Simulation summary

Li2HgSI2 (Cmc21) / r2SCAN+rVV10 / magnetization M 0.00 Bohr magnetons per atom
CsFe2(PO4)2 (#26) / r²SCAN (remark: the magnetic order is undecided) / magnetization M 0.00 Bohr magnetons per atom
Ta3W2Si3C (#193) / PBE / magnetization M 0.00 Bohr magnetons per atom
Fr4Sn2S5 (Cm) / r²SCAN / magnetization M 0.00 Bohr magnetons per atom
SiC (#31) / PBE / magnetization M 0.00 Bohr magnetons per atom
Li3(BF4)F2 (#5) / HSE06 / magnetization M 0.00 Bohr magnetons per atom
TbReSi2 (Cmcm) / PBE (remark: 4f moments left out) / magnetization M 0.00 Bohr magnetons per atom
Cs2HgAsBr6 (Fm-3m) / r2SCAN+rVV10 / magnetization M 0.00 Bohr magnetons per atom
PdF2-type NiF2 (Pa-3) / r2SCAN+U / magnetization M 0.00 Bohr magnetons per atom
SrCoNi4 (#65) / r²SCAN / magnetization M 0.65 Bohr magnetons per atom
(ClO2F)4(Cl2) (#2) / r2SCAN+rVV10 / magnetization M 0.00 Bohr magnetons per atom
EuAlBO4 (#82) / r²SCAN / magnetization M 1.00 Bohr magnetons per atom
Hf7O4N6Cl2 (#164) / PBE / magnetization M 0.00 Bohr magnetons per atom
ZnB2O4 (I-4) / r²SCAN / magnetization M 0.00 Bohr magnetons per atom
Eu2NbMoN4 (#51) / PBE / magnetization M 1.63 Bohr magnetons per atom
LuCuGaO4 (#160) / r²SCAN / magnetization M 0.00 Bohr magnetons per atom
La8Ru3I2Cl2 (#12) / r2SCAN+rVV10 / magnetization M 0.00 Bohr magnetons per atom
Li13Si3 (#12) / PBE / magnetization M 0.00 Bohr magnetons per atom
KCr3F9 (#15) / r2SCAN+U / magnetization M 0.00 Bohr magnetons per atom
Hf2RuPdSb2 (I-42d) / PBE / magnetization M 0.00 Bohr magnetons per atom
Pb3FeO4(OH) (#173) / r2SCAN+U / magnetization M 0.00 Bohr magnetons per atom
Na6O(CO3)2 (#147) / PBE / magnetization M 0.00 Bohr magnetons per atom
YbLuGa4 (Imm2) / r²SCAN / magnetization M 0.00 Bohr magnetons per atom
Mg2SnO4 (#62) / r²SCAN / magnetization M 0.00 Bohr magnetons per atom